Q: What does r2SCAN+rVV10 give for Li3PbI5 in Cm?
A: The density is 4.88 g/cm³, the energy above competing phases is 33 meV/atom and the cohesive energy is 2.81 eV/atom.

Q: What does HSE06 with spin-orbit coupling give for Pb4Bi2Se in R-3m?
A: The band gap by HSE06 with spin-orbit coupling is 0.00 eV and the topological band gap by HSE06 is 0.00 eV.

Q: What does HSE06 give for RbSb(BF4)F3 in P2_1?
A: The theoretical band gap is 7.06 eV.

Q: What does anisotropic Eliashberg theory in r2SCAN give for SrHg2In2 in I4/mmm?
A: The superconducting temperature by anisotropic Eliashberg theory in r2SCAN is 1.0 K.